Relaxed structures from a DFT study of interstitial Li at the As core of the 90° Shockley partial in GaAs (F-43m)

They can include metastable forms and reference structures, such as a clean host or a free molecule. Learned potentials proposed many of the starting structures, and made any amorphous part.

The defect in the dipole's cell (As288Ga288Li, net moment 1 μB), relaxed in r2SCAN:
577
Lattice="19.6274 -19.6999 0.0151 21.968 19.6999 -0.0305 0 0 16.0337" pbc="T T T"
As 20.44 -16.826 0.026
Ga 22.73 -15.997 0.02
As 15.687 -13.53 0.022
As 22.63 -13.539 0.013
Ga 18.009 -12.708 0.019
As 10.983 -10.245 0.029
As 17.973 -10.248 0.013
Ga 13.318 -9.408 0.005
Ga 20.294 -9.433 0.008
As 20.325 -6.975 0.006
Ga 22.642 -6.154 -0.001
Ga 29.508 -6.204 0.008
Ga 8.594 -6.11 0.023
Ga 15.705 -6.135 0.003
As 36.228 -3.79 -0.009
As 8.504 -3.656 0.022
As 22.761 -3.693 -0.005
As 29.564 -3.747 -0.003
Ga 3.813 -2.867 0.026
Ga 18.188 -2.866 -0.001
As 18.529 -0.422 -0.001
As 35.451 2.823 0.015
As 21.139 2.873 -0.008
Ga 23.469 3.708 -0.011
Ga 37.764 3.71 0.001
Ga 16.642 3.754 -0.004
As 30.607 6.1 0.03
As 16.71 6.189 0
As 23.578 6.163 -0.005
Ga 19.002 6.996 -0.005
Ga 25.904 6.979 0.003
Ga 32.942 6.969 0.011
As 19.02 9.442 0.001
As 25.944 9.439 -0.001
Ga 14.43 10.207 0.017
Ga 21.317 10.266 -0.004
Ga 28.266 10.268 0.014
As 21.28 12.718 -0.003
As 28.245 12.729 -0.003
Ga 16.687 13.47 -0.009
Ga 23.582 13.543 -0.005
As 23.478 15.997 -0.007
Ga 18.851 16.799 -0.01
As 3.47 -0.416 0.098
Ga 1.137 0.417 0.053
Ga 7.912 0.397 0.062
Ga 30.586 3.609 0.068
As 14.404 12.645 0.055
Ga 31.877 -3.02 0.186
Ga 13.889 0.62 0.269
As 32.438 -0.629 0.681
Ga 11.646 0.61 1.304
As 34.711 -0.612 1.765
Ga 12.18 -6.044 1.946
As 12.242 -3.564 1.854
As 28.771 -0.477 1.916
Ga 24.319 0.424 1.925
As 10.972 2.93 1.896
Ga 8.707 7.008 1.944
As 16.985 -16.818 2.027
Ga 19.29 -15.987 2.028
As 19.174 -13.534 2.02
As 26.049 -13.508 1.99
Ga 14.476 -12.741 2.023
Ga 21.481 -12.716 2.014
As 14.469 -10.259 2.014
As 21.442 -10.261 2.009
As 28.307 -10.261 1.985
Ga 30.616 -9.512 1.995
Ga 9.815 -9.38 2.033
Ga 16.806 -9.43 2.018
Ga 23.744 -9.435 2.006
As 30.605 -7.086 1.998
As 16.841 -6.963 2.02
As 23.768 -6.983 2.001
As 9.829 -6.891 2.021
Ga 19.178 -6.151 2.011
Ga 26.073 -6.178 1.994
As 5.028 -3.67 2.036
As 19.303 -3.691 2.014
As 26.162 -3.72 1.986
Ga 35.105 -3.031 2.01
Ga 21.639 -2.858 1.995
Ga 28.467 -2.937 1.994
Ga 14.685 -2.806 1.98
As 21.965 -0.41 1.98
Ga 17.499 0.414 2.029
Ga 39.274 0.426 1.999
As 4.244 2.87 2.008
As 17.716 2.871 2.001
As 24.634 2.871 1.98
Ga 34.155 3.569 2.011
Ga 20.018 3.703 2
Ga 27.005 3.666 1.988
Ga 6.497 3.752 1.965
Ga 13.214 3.82 1.967
As 27.086 6.137 1.995
As 34.104 6.073 2.001
As 13.272 6.237 1.998
As 20.125 6.158 2.001
Ga 15.575 6.987 2.005
Ga 22.431 6.99 2.001
Ga 29.43 6.951 2.033
As 15.58 9.421 2.019
As 22.469 9.446 2.002
As 29.462 9.436 2.012
Ga 17.867 10.246 2.007
Ga 24.782 10.274 2.003
As 17.827 12.693 2.01
As 24.76 12.733 2.002
Ga 20.112 13.526 2.002
Ga 27.077 13.572 2.006
As 20.002 15.978 1.997
Ga 22.282 16.816 1.993
As 21.963 19.273 2.003
Ga 32.891 -6.308 2.101
Ga 7.348 -2.79 2.071
As 15.211 -0.397 2.06
Ga 4.662 0.423 2.082
As 31.706 2.765 2.114
As 32.855 -3.879 2.21
As 7.043 -0.338 2.211
Ga 31.023 0.381 2.39
As 11.757 -0.36 3.634
Ga 11.194 -2.747 3.916
As 38.073 -0.431 3.94
Ga 27.644 0.389 3.888
Ga 35.684 0.401 3.931
Ga 9.862 3.799 3.926
As 9.849 6.229 3.94
As 20.443 -16.826 4.029
Ga 22.735 -15.998 4.029
As 15.679 -13.545 4.021
As 22.621 -13.547 4.018
Ga 18.004 -12.719 4.02
Ga 24.913 -12.726 4.009
As 10.984 -10.256 4.027
As 17.973 -10.26 4.016
As 24.865 -10.279 4.007
Ga 27.161 -9.483 3.994
Ga 13.309 -9.381 4.007
Ga 20.293 -9.442 4.012
As 27.155 -7.05 3.998
As 20.326 -6.984 4.009
As 13.325 -6.894 3.986
Ga 29.464 -6.341 4.001
Ga 22.639 -6.156 4.003
Ga 15.683 -6.105 4.022
Ga 8.673 -5.996 4.031
As 29.454 -3.926 3.982
As 36.222 -3.759 4.044
As 22.754 -3.7 3.995
As 15.778 -3.64 4.03
As 8.703 -3.492 4.037
Ga 3.784 -2.877 4.027
Ga 25.067 -2.88 3.986
Ga 18.16 -2.847 4.015
As 3.446 -0.423 4.028
As 25.341 -0.426 3.963
Ga 1.126 0.417 4.013
Ga 14.055 0.398 4.046
Ga 20.867 0.421 4.018
As 28.146 2.82 4.01
As 14.287 2.871 3.955
As 21.153 2.873 3.999
As 35.414 2.852 4.002
As 7.578 2.995 3.993
Ga 16.581 3.686 3.999
Ga 23.484 3.702 3.989
Ga 37.754 3.695 3.99
As 16.68 6.141 4.009
As 23.593 6.164 3.997
Ga 12.139 7.015 4
Ga 18.977 6.967 4.005
Ga 25.919 6.99 3.993
Ga 32.943 6.953 4.006
As 12.129 9.44 4.004
As 19.006 9.42 4.008
As 25.968 9.458 4.001
Ga 14.438 10.194 4.031
Ga 21.303 10.254 4.006
Ga 28.295 10.308 4.005
As 21.267 12.708 4.006
As 28.307 12.789 4.003
Ga 16.681 13.491 4.022
Ga 23.568 13.534 4.002
As 23.455 15.987 3.998
Ga 18.841 16.816 3.994
As 18.52 -0.404 4.073
Ga 30.561 3.609 4.103
As 30.599 6.097 4.055
As 14.418 12.621 4.069
Ga 31.668 -3.055 4.206
Ga 8.078 0.608 4.296
As 31.141 -0.647 4.678
Ga 10.315 0.6 5.331
As 28.854 -0.639 5.739
As 10.945 2.923 5.907
As 16.962 -16.827 6.027
Ga 19.275 -16.001 6.03
As 19.164 -13.544 6.027
As 26.046 -13.508 6.026
Ga 14.516 -12.697 6.022
Ga 21.473 -12.726 6.024
As 21.431 -10.27 6.019
As 28.307 -10.266 5.998
As 14.489 -10.231 6.008
Ga 30.609 -9.488 6.023
Ga 9.821 -9.384 6.026
Ga 16.823 -9.421 6.018
Ga 23.733 -9.448 6.009
As 30.597 -7.062 6.029
As 16.855 -6.962 6.011
As 23.751 -6.999 6.009
As 9.829 -6.897 6.032
Ga 19.189 -6.151 6.012
Ga 26.055 -6.21 6.004
Ga 12.177 -6.047 6.009
As 26.116 -3.763 5.997
As 5.001 -3.699 6.021
As 19.315 -3.696 6.006
As 12.23 -3.562 6.008
Ga 28.416 -3.043 5.968
Ga 21.65 -2.866 6.003
Ga 35.056 -2.926 6.032
Ga 7.307 -2.81 6.019
As 34.749 -0.465 5.981
As 21.981 -0.418 6.011
Ga 24.298 0.432 5.987
Ga 39.238 0.412 5.963
As 4.237 2.874 6.02
As 17.696 2.867 6.009
As 24.617 2.879 6.001
Ga 13.235 3.715 5.969
Ga 20.012 3.69 6.001
Ga 26.972 3.689 5.984
Ga 34.236 3.681 6.041
Ga 6.501 3.752 6.022
As 20.121 6.149 6.006
As 34.163 6.148 6.004
As 13.259 6.163 5.988
As 27.067 6.154 6.009
Ga 8.711 6.997 5.961
Ga 15.554 6.963 6.014
Ga 22.43 6.978 6.001
Ga 29.391 6.995 5.993
As 15.572 9.404 6.034
As 22.466 9.435 6.006
As 29.456 9.462 6.022
Ga 17.862 10.234 6.013
Ga 24.778 10.26 6.003
As 17.829 12.681 6.018
As 24.749 12.717 6.003
Ga 20.109 13.534 6.007
Ga 27.063 13.549 6
As 20 15.99 6.002
Ga 22.283 16.826 6
As 21.971 19.285 5.982
Ga 32.891 -6.289 6.079
As 32.848 -3.862 6.148
Ga 14.642 -2.777 6.057
As 6.755 -0.402 6.098
Ga 4.475 0.411 6.062
Ga 17.324 0.422 6.07
As 31.903 2.823 6.103
As 14.931 -0.328 6.197
Ga 32.467 0.422 6.4
As 10.202 -0.388 7.639
Ga 10.816 -2.773 7.915
As 25.494 -0.428 7.928
Ga 27.889 0.391 7.869
Ga 9.876 3.77 7.927
As 20.433 -16.829 8.036
Ga 22.724 -16.001 8.033
As 15.689 -13.538 8.026
As 22.624 -13.545 8.028
Ga 18.012 -12.709 8.034
Ga 24.906 -12.687 8.018
As 10.984 -10.237 8.041
As 17.973 -10.249 8.028
As 24.872 -10.246 8.015
Ga 27.175 -9.453 8.002
Ga 13.324 -9.407 8.013
Ga 20.294 -9.435 8.024
As 20.323 -6.976 8.022
As 27.183 -7.011 8.01
As 13.357 -6.937 7.993
Ga 22.641 -6.156 8.016
Ga 29.483 -6.232 8.027
Ga 8.595 -6.112 8.037
Ga 15.708 -6.135 8.018
As 29.516 -3.79 8.011
As 36.206 -3.763 8.026
As 8.505 -3.657 8.038
As 15.832 -3.681 8.012
As 22.758 -3.695 8.012
Ga 3.81 -2.866 8.037
Ga 18.192 -2.866 8.015
Ga 25.078 -2.872 8.001
As 18.533 -0.422 8.014
As 38.204 -0.435 7.996
Ga 35.877 0.342 8.001
Ga 1.114 0.412 8.048
Ga 20.852 0.422 7.996
As 28.17 2.839 7.97
As 35.455 2.809 8.014
As 7.633 2.877 8.002
As 21.142 2.871 8.009
As 14.362 3.001 8.006
Ga 30.567 3.565 8.041
Ga 23.472 3.706 8.004
Ga 37.763 3.699 8.017
Ga 16.642 3.754 8.014
As 30.584 6.108 8.01
As 9.843 6.203 7.961
As 16.71 6.189 8.019
As 23.578 6.161 8.011
Ga 12.14 6.981 7.99
Ga 19.002 6.997 8.012
Ga 25.903 6.981 8.013
Ga 32.965 6.984 7.991
As 12.133 9.411 7.999
As 19.02 9.443 8.017
As 25.942 9.439 8.015
Ga 14.427 10.213 8.037
Ga 21.316 10.269 8.01
Ga 28.263 10.269 8.025
As 21.278 12.721 8.01
As 28.246 12.729 8.014
Ga 16.673 13.493 8.015
Ga 23.579 13.545 8.008
As 23.474 15.999 8.002
Ga 18.836 16.805 8.007
As 3.455 -0.416 8.101
Ga 7.912 0.397 8.078
As 14.397 12.651 8.076
Ga 31.801 -3.016 8.178
Ga 13.888 0.62 8.286
As 32.292 -0.66 8.576
Ga 11.646 0.61 9.321
As 12.242 -3.565 9.871
As 34.684 -0.522 9.932
Ga 24.324 0.419 9.943
As 10.972 2.931 9.913
As 16.986 -16.824 10.042
Ga 19.289 -15.991 10.042
As 19.175 -13.536 10.036
As 26.049 -13.509 10.006
Ga 14.546 -12.716 10.043
Ga 21.481 -12.718 10.03
As 21.44 -10.263 10.026
As 28.308 -10.26 10.002
As 14.473 -10.245 10.031
Ga 30.618 -9.506 10.014
Ga 9.818 -9.379 10.05
Ga 16.815 -9.424 10.035
Ga 23.741 -9.439 10.023
As 30.608 -7.08 10.016
As 16.843 -6.959 10.037
As 23.762 -6.987 10.02
As 9.829 -6.892 10.037
Ga 26.066 -6.185 10.013
Ga 19.181 -6.15 10.028
Ga 12.181 -6.045 9.963
As 5.026 -3.668 10.049
As 19.305 -3.69 10.031
As 26.149 -3.73 10.01
Ga 28.452 -2.953 10.014
Ga 21.642 -2.859 10.014
Ga 35.105 -2.924 10.041
Ga 14.686 -2.806 9.996
As 28.726 -0.491 9.96
As 21.968 -0.41 9.997
Ga 17.5 0.413 10.045
Ga 39.287 0.417 10.008
As 4.241 2.87 10.022
As 17.717 2.87 10.018
As 24.636 2.869 9.999
Ga 34.231 3.528 10.038
Ga 20.019 3.701 10.016
Ga 27.007 3.659 10.007
Ga 6.495 3.751 9.98
Ga 13.214 3.821 9.984
As 27.073 6.132 10.014
As 34.149 6.086 10.024
As 13.272 6.239 10.015
As 20.126 6.157 10.016
Ga 8.707 7.009 9.961
Ga 15.574 6.989 10.023
Ga 22.432 6.99 10.016
As 15.579 9.425 10.036
As 22.468 9.447 10.017
As 29.461 9.446 10.031
Ga 17.866 10.25 10.021
Ga 24.78 10.276 10.018
As 17.826 12.697 10.021
As 24.758 12.735 10.016
Ga 20.112 13.528 10.015
Ga 27.075 13.573 10.021
As 20.003 15.978 10.007
Ga 22.283 16.815 10.004
As 21.974 19.272 10.011
Ga 32.887 -6.267 10.116
Ga 7.346 -2.791 10.085
As 15.211 -0.397 10.075
Ga 4.654 0.422 10.089
As 31.727 2.701 10.12
Li 31.765 5.239 10.074
Ga 29.396 6.972 10.053
As 32.86 -3.838 10.199
As 7.037 -0.338 10.223
Ga 31.003 0.291 10.382
As 11.757 -0.36 11.65
Ga 11.193 -2.747 11.932
Ga 27.625 0.385 11.93
Ga 35.837 0.391 11.913
Ga 9.861 3.8 11.942
As 20.442 -16.826 12.046
Ga 22.734 -15.998 12.045
As 22.622 -13.547 12.035
Ga 18.018 -12.712 12.04
Ga 24.914 -12.725 12.025
As 17.978 -10.254 12.035
As 24.867 -10.278 12.024
Ga 27.163 -9.481 12.011
Ga 13.316 -9.376 12.033
Ga 20.297 -9.439 12.03
As 20.327 -6.982 12.028
As 27.158 -7.048 12.017
As 13.326 -6.891 12.004
Ga 29.467 -6.335 12.017
Ga 22.64 -6.156 12.023
Ga 15.685 -6.104 12.04
Ga 8.672 -5.996 12.049
As 29.463 -3.921 12.002
As 36.238 -3.753 12.039
As 22.753 -3.701 12.018
As 15.778 -3.639 12.047
Ga 3.784 -2.877 12.042
Ga 25.067 -2.884 12.012
Ga 18.161 -2.846 12.032
As 3.452 -0.422 12.042
As 25.328 -0.429 11.992
As 38.19 -0.429 12.007
Ga 1.136 0.418 12.025
Ga 20.867 0.422 12.034
As 28.138 2.814 12.036
As 35.454 2.841 12.049
As 14.287 2.87 11.971
As 21.154 2.873 12.016
As 7.577 2.996 12.009
Ga 16.581 3.686 12.015
Ga 23.485 3.703 12.008
Ga 37.774 3.699 12.013
As 16.681 6.141 12.024
As 9.849 6.232 11.957
As 23.591 6.165 12.014
Ga 12.139 7.018 12.017
Ga 18.978 6.967 12.019
Ga 25.916 6.994 12.017
As 12.131 9.445 12.021
As 19.008 9.419 12.02
As 25.965 9.461 12.017
Ga 14.437 10.207 12.045
Ga 21.304 10.255 12.021
Ga 28.291 10.31 12.029
As 21.269 12.708 12.019
As 28.305 12.79 12.02
Ga 16.686 13.5 12.032
Ga 23.568 13.534 12.018
As 23.456 15.987 12.012
Ga 18.864 16.815 12.015
As 15.696 -13.54 12.052
As 10.985 -10.241 12.051
As 8.701 -3.491 12.052
As 18.52 -0.404 12.089
Ga 14.055 0.397 12.063
As 30.581 6.093 12.119
Ga 32.97 6.981 12.071
As 14.42 12.637 12.077
Ga 31.683 -3.053 12.21
Ga 30.563 3.543 12.157
Ga 8.074 0.608 12.31
As 31.175 -0.646 12.732
Ga 10.312 0.6 13.346
As 28.87 -0.624 13.767
As 34.832 -0.468 13.947
As 10.944 2.922 13.923
As 19.171 -13.539 14.048
As 26.048 -13.506 14.043
Ga 14.522 -12.693 14.049
Ga 21.479 -12.722 14.042
As 21.436 -10.266 14.037
As 28.311 -10.261 14.015
As 14.491 -10.228 14.032
Ga 30.612 -9.482 14.041
Ga 16.824 -9.418 14.037
Ga 23.738 -9.444 14.026
As 30.606 -7.052 14.045
As 16.856 -6.961 14.029
As 23.757 -6.994 14.027
Ga 19.189 -6.15 14.031
Ga 26.062 -6.204 14.022
Ga 12.177 -6.046 14.029
As 26.131 -3.757 14.02
As 5 -3.698 14.039
As 19.313 -3.696 14.024
As 12.229 -3.561 14.025
Ga 28.432 -3.027 13.987
Ga 21.647 -2.865 14.023
Ga 35.092 -2.933 14.031
Ga 7.306 -2.81 14.036
As 21.973 -0.417 14.031
Ga 24.287 0.435 14.011
Ga 39.321 0.422 13.999
As 4.236 2.875 14.038
As 17.696 2.867 14.025
As 24.617 2.881 14.02
Ga 13.234 3.714 13.985
Ga 20.012 3.69 14.017
Ga 26.973 3.693 14.016
Ga 6.501 3.754 14.039
As 20.12 6.15 14.022
As 13.259 6.163 14.004
As 27.066 6.157 14.027
Ga 8.712 7 13.979
Ga 15.554 6.964 14.028
Ga 22.43 6.979 14.019
As 15.573 9.406 14.046
As 22.465 9.436 14.023
As 29.456 9.46 14.038
Ga 17.866 10.229 14.026
Ga 24.778 10.261 14.024
As 17.837 12.674 14.024
As 24.749 12.718 14.02
Ga 20.117 13.528 14.026
Ga 27.063 13.55 14.018
As 20.015 15.982 14.021
Ga 22.295 16.823 14.022
As 22.027 19.285 14.02
As 16.976 -16.824 14.056
Ga 19.284 -15.995 14.052
Ga 9.819 -9.381 14.06
As 9.828 -6.894 14.051
Ga 32.902 -6.282 14.095
Ga 14.641 -2.777 14.074
As 6.755 -0.401 14.116
Ga 4.475 0.412 14.082
Ga 17.323 0.422 14.086
Ga 34.254 3.687 14.058
As 34.168 6.153 14.052
Ga 29.391 6.991 14.109
As 32.874 -3.848 14.158
As 14.931 -0.329 14.214
As 31.924 2.811 14.159
Ga 32.59 0.422 14.422
As 10.202 -0.387 15.655
Ga 10.815 -2.772 15.933
As 25.49 -0.423 15.945
Ga 27.881 0.409 15.888
Ga 35.936 0.378 15.927
Ga 9.876 3.769 15.943
Ga 24.911 -12.68 16.035
As 24.881 -10.237 16.032
Ga 27.186 -9.439 16.019
As 27.203 -6.992 16.027
As 13.356 -6.938 16.011
As 15.83 -3.681 16.029
Ga 25.08 -2.867 16.016
As 38.24 -0.435 16.008
Ga 20.847 0.424 16.015
As 7.633 2.877 16.019
As 28.183 2.851 15.99
As 14.361 3.001 16.022
As 9.843 6.203 15.977
Ga 12.14 6.979 16.006
As 12.134 9.409 16.014
